DFT results

SnGeSi4N8 (space group Pm)
functional: GFN1-xTB (tight binding)
me*: 0.99 m_0